Computed values

Calculations on F substituting for O (site 1 of 2) in NaCoNi2O6 (C2/m) (1 in 30) with r²SCAN yield a substitution energy of -0.97 eV.
Calculations on a neutral C vacancy (site 1 of 2) in Zr5C4N (C2/m) (30-atom cell, from the pure elements) with SG4 (remark: doubtful: it includes the strain energy of another functional's geometry) yield a formation energy of 1.25 eV.
With PBEsol, we obtain for kotulskite (palladium monotelluride) (P6$_{3}$/mmc) a density of states within about 0.2 eV of the Fermi level of 0.474 states/eV per atom and a mean Fermi velocity of 6.016 10⁵ m/s.
With AM05, we obtain for Ag incorporated on the Mg sublattice in MgCu$_{2}$ (P6$_{3}$/mmc) (1 out of 12) a density of states within about 0.4 eV of the Fermi level of 0.366 states/eV per atom.
Calculations on HfCr3C2N2 (P-1) with PBEsol (remark: doubtful: it relaxed to a cell whose proportions differ from the given one's by over 8%) yield a density of states within about 0.4 eV of the Fermi level of 0.500 states/eV per atom.
Calculations on the (100) surface plane of KAuTe$_{2}$ (P4/mbm) (12.1 Å slab) with WC yield an electron affinity of 4.25 eV.
With HSE06, we obtain for LaPtAl (Pnma) a computed band gap of 0.00 eV.
With AM05, we obtain for Sr4MoWO8 (Cmmm) a magnetic moment of 0.00 μB/atom.
With HSE06, we obtain for Cd incorporated on the In sublattice (site 2 of 3) in Pt$_{3}$In$_{2}$ (P6$_{3}$/mmc) (1 out of 16) a density of states within about 0.4 eV of the Fermi level of 0.201 states/eV per atom.
Calculations on CrCoNiPt (Pmmm) with LDA (VWN) (remark: doubtful) yield a density of states within about 0.4 eV of the Fermi level of 1.265 states/eV per atom, a spin polarisation near the Fermi level of 65.91 % and a largest spin moment on one atom of 1.981 μB.
Calculations on the (100) surface plane of D023 MgAg$_{3}$ (8.1 Å slab) with r2SCAN+rVV10 (remark: doubtful: it includes the strain energy of another functional's geometry) yield a surface energy of 1.25 J/m2.
Calculations on the (010) surface plane of La$_{3}$PAs$_{2}$ (Immm) (12.1 Å slab) with BEEF-vdW (remark: doubtful: it includes the strain energy of another functional's geometry) yield a surface energy of 0.64 J/m2.
Calculations on Y6CoNiTe2 (Pm) with HSE06 yield a formation energy of -0.70 eV/atom.
With HSEsol, we obtain for the (11$\bar{2}$0) surface plane of rhombohedral barium bismuth oxide (6.2 Å slab) an electron affinity of 3.94 eV.
With HSE06, we obtain for a neutral missing N atom (next to 1 Ti and 5 Zr) in Zr$_{2}$TiNbN$_{4}$ (P4mm) (supercell size: 32 atoms) a density of states within about 0.4 eV of the Fermi level of 0.327 states/eV per atom.
Calculations on a neutral missing Sn atom in Y$_{2}$MnSnO$_{6}$ (R3) (40-site supercell, all Δμ = 0 relative to the elemental phases) with r²SCAN yield a formation energy of 2.35 eV.
With rev-vdW-DF2, we obtain for a 2D sheet of NbWS$_{4}$ (Cm) (1 monolayer) a cleavage energy of 0.42 J/m2.
Calculations on Na substituting for Ba in BaSnO3 (Imma) (1 in 6) with PET-OMat-S (machine-learned potential) (remark: doubtful) yield a substitution energy of 4.55 eV.
With PBEsol, we obtain for Cu$_{2}$GeSSe$_{2}$ (Cm) a density of states within about 0.4 eV of the Fermi level of 0.243 states/eV per atom.
With r²SCAN, we obtain for Na$_{2}$CdBr$_{4}$ (Cmmm) a formation energy of -1.60 eV/atom.
Calculations on a neutral Ir antisite on the Cr site in Ti$_{2}$CrIr (P4/mmm) (32-site supercell, all Δμ = 0 relative to the elemental phases) with r²SCAN (remark: doubtful: the cells may be in different spin or electronic states, so their differences needn't come from the stated change) yield a formation energy of -3.31 eV.
With r2SCAN+D3(BJ), we obtain for the (11$\bar{2}$0) surface plane of SrZnSi (P6$_{3}$/mmc) (8.5 Å slab) an electron affinity of 2.98 eV.
Calculations on Fe incorporated on the Mn sublattice in H$_{4}$MnPO$_{5}$F (P$\bar{1}$) (1 out of 4) with rVV10 (remark: doubtful: the cell isn't fully relaxed) yield a net spin moment of the cell of 19 μB and a largest spin moment on one atom of 4.361 μB.
Calculations on the (111) surface plane of Co$_{3}$Ni (Pm$\bar{3}$m) (6.0 Å slab) with mBEEF yield a largest spin moment on one atom of 1.952 μB.